DFT results

Formula & Symmetry & Case & Theory & Remark & Result \\
\hline
cubic InP & No. 216 & Sn-on-P substitution (SnP), charge -1, defect conc. 1E20 cm-3, w/o free-carrier scattering & r²SCAN + T-matrix and Boltzmann transport & this method missed its lab check on dopants that give free carriers & mean phonon-defect scattering rate from the mass change alone (0.5 THz) 0.031 ns⁻¹; mean phonon-defect scattering rate from the mass change alone (1 THz) 0.82 ns⁻¹; mean phonon-defect scattering rate from the mass change alone (1.5 THz) 13 ns⁻¹; mean phonon-defect scattering rate from the mass change alone (2 THz) 16 ns⁻¹; mean phonon-defect scattering rate from the mass change alone (3 THz) 7.1 ns⁻¹ \\
antipolar Pbca phase of ZrO$_2$ with Sr substituted on 3.12% of the cation sites and 1.56% of the O sites vacant for charge compensation & - & Zr$_{31}$SrO$_{63}$ SQS supercell, one configuration, matched to the polar phase's (001) plane at 0% biaxial strain, own lowest-energy orientation & HSE06 on r²SCAN+rVV10 geometries & not checked against measurements & energy relative to the polar Pca21 film -6.3 meV per formula unit \\
amorphous In-Ga oxide (In:Ga = 1:1) & - & O atom (neighbours In at 2.14 Å (which has 6 O), In at 2.17 Å (6 O), In at 2.21 Å (5 O), In at 2.22 Å (5 O); 3.46 Å from the defect) at an O vacancy holding one H (charge +1; as H on metal; the missing O was bonded to 4 In; nearest metals In at 2.2 Å, In at 2.3 Å, In at 2.4 Å, In at 2.5 Å and In at 3.7 Å) & LAK on r²SCAN geometries & such values missed their lab check; a learned potential made the glass & quadrupole coupling C_Q of ¹⁷O -1.44 MHz; field-gradient asymmetry η 0.63 \\
Ir single atom on freestanding graphene with a V$_6$ hole (one C6 ring removed) edged by 6 substitutional O atoms & - & at the saddle point for penetration through the sheet & r²SCAN+rVV10 & - & distance from the sheet's mid-plane 0.00 Å; Bader charge of Ir 0.08 e; Hirshfeld moment of Ir 2.71 μB; net spin moment 3 μB; shortest Ir-O distance 2.82 Å; deformation energy of the sheet 0.02 eV \\